Computed values

At the r2SCAN+SOC level, Ac2HN3Ti (Immm) shows a SOC-induced valence-band spin splitting of 0.00 meV, a valence-band spin-splitting strength α_v of 0.00 eV Å, a conduction band spin-splitting energy of 0.00 meV and a conduction band spin splitting parameter α_c of 0.00 eV Å.
At the r2SCAN+SOC level, CdF3Li (P6_322) shows a SOC-induced valence-band spin splitting of 0.00 meV and a conduction band spin-splitting energy of 0.00 meV.
According to r2SCAN+SOC, Sn2Te3 (Pnma) has a SOC-induced valence-band spin splitting of 0.00 meV, a valence-band spin-splitting strength α_v of 0.00 eV Å, a conduction band spin-splitting energy of 0.00 meV and a conduction band spin splitting parameter α_c of 0.00 eV Å.
According to r2SCAN+SOC, C8H8N2O2 (P-1) has a SOC-induced valence-band spin splitting of 0.00 meV, a valence-band spin-splitting strength α_v of 0.00 eV Å, a conduction band spin-splitting energy of 0.00 meV and a conduction band spin splitting parameter α_c of 0.00 eV Å.
At the r2SCAN+SOC level, C16H24Br4N2Zn (P1) shows a SOC-induced valence-band spin splitting of 12 meV, a valence-band spin-splitting strength α_v of 0.09 eV Å and a conduction band spin-splitting energy of 0.00 meV.
According to r2SCAN+SOC, Ba4PbSe5 (I4) has a SOC-induced valence-band spin splitting of 72 meV, a valence-band spin-splitting strength α_v of 0.42 eV Å and a conduction band spin-splitting energy of 12 meV.
At the r2SCAN+SOC level, AlSe (C2/m) shows a SOC-induced valence-band spin splitting of 0.00 meV, a valence-band spin-splitting strength α_v of 0.00 eV Å, a conduction band spin-splitting energy of 0.00 meV and a conduction band spin splitting parameter α_c of 0.00 eV Å.
According to r2SCAN+SOC, CsLi2SeBr (I4mm) has a SOC-induced valence-band spin splitting of 0.00 meV and a conduction band spin-splitting energy of 0.00 meV.
At the r2SCAN+SOC level, AuCs3Te2 (R-3c) shows a SOC-induced valence-band spin splitting of 0.00 meV, a valence-band spin-splitting strength α_v of 0.00 eV Å, a conduction band spin-splitting energy of 0.00 meV and a conduction band spin splitting parameter α_c of 0.00 eV Å.
At the r2SCAN+SOC level, C14H22Cl4N4 (P-1) shows a SOC-induced valence-band spin splitting of 0.00 meV, a valence-band spin-splitting strength α_v of 0.00 eV Å, a conduction band spin-splitting energy of 0.00 meV and a conduction band spin splitting parameter α_c of 0.00 eV Å.
At the r2SCAN+SOC level, C6H13ClN2 (Cmc21) shows a SOC-induced valence-band spin splitting of 7 meV and a conduction band spin-splitting energy of 0.00 meV.
At the r2SCAN+SOC level, BiCaO5V (P-1) shows a SOC-induced valence-band spin splitting of 0.00 meV, a valence-band spin-splitting strength α_v of 0.00 eV Å, a conduction band spin-splitting energy of 0.00 meV and a conduction band spin splitting parameter α_c of 0.00 eV Å.
At the r2SCAN+SOC level, Ag2BaCl6Pb (R3) shows a SOC-induced valence-band spin splitting of 3 meV, a valence-band spin-splitting strength α_v of 0.09 eV Å, a conduction band spin-splitting energy of 47 meV and a conduction band spin splitting parameter α_c of 0.30 eV Å.
According to r2SCAN+SOC, ordered In0.5Ga0.5Br (P2_1/m) has a SOC-induced valence-band spin splitting of 0.00 meV, a valence-band spin-splitting strength α_v of 0.00 eV Å, a conduction band spin-splitting energy of 0.00 meV and a conduction band spin splitting parameter α_c of 0.00 eV Å.
According to r2SCAN+SOC, SrIn2P2 (R-3m) has a SOC-induced valence-band spin splitting of 0.00 meV, a valence-band spin-splitting strength α_v of 0.00 eV Å, a conduction band spin-splitting energy of 0.00 meV and a conduction band spin splitting parameter α_c of 0.00 eV Å.
According to r2SCAN+SOC, C6H6N2O4 (Pc) has a SOC-induced valence-band spin splitting of 1 meV and a conduction band spin-splitting energy of 0.00 meV.
At the r2SCAN+SOC level, AlBr8Nb (Cmcm) shows a SOC-induced valence-band spin splitting of 0.00 meV, a valence-band spin-splitting strength α_v of 0.00 eV Å, a conduction band spin-splitting energy of 0.00 meV and a conduction band spin splitting parameter α_c of 0.00 eV Å.
At the r2SCAN+SOC level, AuCs4CuP2 (C2/m) shows a SOC-induced valence-band spin splitting of 0.00 meV, a valence-band spin-splitting strength α_v of 0.00 eV Å, a conduction band spin-splitting energy of 0.00 meV and a conduction band spin splitting parameter α_c of 0.00 eV Å.
According to r2SCAN+SOC, Na5GaGe2 (P21/m) has a SOC-induced valence-band spin splitting of 0.00 meV, a valence-band spin-splitting strength α_v of 0.00 eV Å, a conduction band spin-splitting energy of 0.00 meV and a conduction band spin splitting parameter α_c of 0.00 eV Å.
According to r2SCAN+SOC, Ca2YGaTe5 (Cmc21) has a SOC-induced valence-band spin splitting of 0.00 meV, a valence-band spin-splitting strength α_v of 0.09 eV Å, a conduction band spin-splitting energy of 16 meV and a conduction band spin splitting parameter α_c of 0.79 eV Å.
At the r2SCAN+SOC level, KTl2BSe3 (P21/m) shows a SOC-induced valence-band spin splitting of 0.00 meV, a valence-band spin-splitting strength α_v of 0.00 eV Å, a conduction band spin-splitting energy of 0.00 meV and a conduction band spin splitting parameter α_c of 0.00 eV Å.
According to r2SCAN+SOC, As2GeRb2 (Ibam) has a SOC-induced valence-band spin splitting of 0.00 meV, a valence-band spin-splitting strength α_v of 0.00 eV Å, a conduction band spin-splitting energy of 0.00 meV and a conduction band spin splitting parameter α_c of 0.00 eV Å.
At the r2SCAN+SOC level, B4F2O5 (C2/m) shows a SOC-induced valence-band spin splitting of 0.00 meV, a valence-band spin-splitting strength α_v of 0.00 eV Å, a conduction band spin-splitting energy of 0.00 meV and a conduction band spin splitting parameter α_c of 0.00 eV Å.
According to r2SCAN+SOC, Cu4S3Sr (Cmcm) has a SOC-induced valence-band spin splitting of 0.00 meV, a valence-band spin-splitting strength α_v of 0.00 eV Å, a conduction band spin-splitting energy of 0.00 meV and a conduction band spin splitting parameter α_c of 0.00 eV Å.